Cd2OTe (space group I-42d, no. 122) | EV93 | calculated band-gap energy: 0.18 eV
AgRaSF (space group P4/nmm, no. 129), uniaxial [001] strain of +3%, laterally clamped | HSEsol | calculated band-gap energy: 2.04 eV
CsLuZnF6 (space group P312), on the lattice of CsScZnF6 | PBEsol+U | calculated band-gap energy: 5.50 eV
trirutile lithium hexafluorotitanate | SOGGA | calculated band-gap energy: 4.56 eV
α-B (space group R-3m), +0.8% biaxial strain in the (11-20) plane | HSE06 | calculated band-gap energy: 2.03 eV [measured: unstrained B (β-B, R-3m): band gap 1.5 eV]
GaCsTe2 (space group Ama2, no. 40) | TPSS | calculated band-gap energy: 1.67 eV
SnInPS6 (space group R3, no. 146), in the BiSnPS6 lattice | r2SCAN | calculated band-gap energy: 0.67 eV
Hf4Fe3Ir (space group P4/mmm) | HSE06 | calculated band-gap energy: 0.00 eV
Sn3Pb3S4Se2 (space group P3m1, no. 156), -3% uniaxial deformation along [11-20] | LDA (remark: doubtful: the gap is so narrow that the bands may be crossed or inverted) | calculated band-gap energy: 0.13 eV
PtB (space group I4/mmm), +5.4% shear strain between [110] and [001] | HSE06 | calculated band-gap energy: 0.00 eV
ordered Hf0.5Zr0.5O2 (space group Cmmm, no. 65), +1.5% [100]/[001] shear strain | SCAN0 | calculated band-gap energy: 6.42 eV
InAu3Cu3Ag (space group P-6m2, no. 187) | HSE06 | calculated band-gap energy: 0.00 eV